When B_Al at the 180° (101̄0) domain wall in wurtzite AlN (inversion domain boundary of zigzag IDB* type, charge state 0, wall area per defect 93 Å², wall advancing as a flat plane) is calculated with HSE06 on r²SCAN+rVV10 geometries (remark: not checked against measurements), the easier-direction activation barrier for a domain-wall step across the defect is 2.822 eV, the Eb (wall step through the defect, harder direction) is 2.887 eV, the overall energy barrier for the domain wall to pass the defect, easier direction is 3.231 eV, the overall barrier to wall passage through the defect, higher-barrier direction is 3.232 eV and the DW migration barrier, defect-free, same wall area is 3.071 eV.

We ran r²SCAN on r²SCAN+rVV10 geometries on a C atom (in C6H12; bonded to 2 H and 2 C; one of 2 alike) of reacted 3-hexyne (turned into C6H11 (with H from the slab, on H and Ru)) on Ru(0001) with 1 ML of H in fcc sites (adsorbate coverage of 0.99 per nm²) (remark: other products may be lower) and found that its initial-state Bader charge of C (no core hole) is 0.02 e, its Bader charge on core-ionised C, counting the hole's positive charge is -1.05 e, its extra electrons in the adsorbate's Bader volumes with the core hole relative to the ground state (overestimate of charge transfer) is 0.56 and its CLS_max − CLS_min for C 1s over like atoms (initial state) is 0.13 eV.

When w-GaN:Sc with Sc at 33.3% of cation sites (film orientation (0001), biaxial strain +3%, one Ga₃₂Sc₁₆N₄₈ SQS, switching path: uniform, via layered hexagonal) is calculated with r²SCAN+rVV10 (remark: not checked against measurements), the ferroelectric switching energy barrier is 174.6 meV per formula unit and the E_reversed − E_initial (dopants fixed in place) is 0.8 meV per formula unit.

When the aqueous oxidation of the Ge-Sn bond of GeF3-SnH3 (a cluster model of GeSn) by H2O2 (3 further explicit waters, etchant at 1 mol/L, multistep oxidation) is calculated with ωB97M-V/SMD//B3LYP-D4 (remark: this method missed its lab check), the in vacuo electronic energy contribution to the free energy of activation at 25 °C is 150.3 kJ/mol, the continuum solvation contribution to the Gibbs energy of activation at 25 °C is -40.6 kJ/mol, the ZPE correction to the activation free energy at 25 °C is -13.1 kJ/mol, the thermal contribution to the activation enthalpy (excluding zero-point energy) at 25 °C is 0.5 kJ/mol and the entropy correction (-TΔS) to the Gibbs activation energy at 25 °C is -1.3 kJ/mol.

When GaN with 8.33% cation-site Lu doping in the layered-hexagonal (h-BN-type) phase, layers held planar (epitaxially strained to the (0001) plane of the wurtzite phase at -3% biaxial strain, single Ga₄₄Lu₄N₄₈ SQS) is calculated with DFT-LDA (remark: the same calculation in HSE06 missed its lab check), the calculated band-gap energy (counting any defect levels) is 1.50 eV.

We ran r2SCAN meta-GGA on Cd_Zn at the (111) CTB in cubic ZnTe (F4̄3m) (rotational twin, charge state 0) (remark: not checked against measurements) and found that its E_seg at the site nearest the fault plane, negative for binding is -0.015 eV and its change in fault energy per 1% of sites, estimated for a dilute random solid solution is -0.1 mJ/m².

We ran rev-vdW-DF2//r²SCAN+rVV10 on the reaction Mg* + Al(CH3)3(g) → [1 Al in Mg's place, with 1 CH3 adsorbed]* + Mg(CH3)2(g) at a top Mg atom (originally bonded to 5 O) on MgO (100) surface, no adsorbates (1.41 nm² supercell) (remark: not checked against measurements) and found that its ΔE_conv is 1.04 eV.

We ran RPA+rSE@PBEsol//r²SCAN+rVV10 on pyridine adsorbed on α-cristobalite SiO2(101) with 4.9 single silanols per nm² (molecularly adsorbed at 0.61 per nm²) (remark: the same calculation in CCSD(T)-corrected RPA+rSE missed its lab check) and found that its adsorption energy E_ads (negative = exothermic) is -0.82 eV.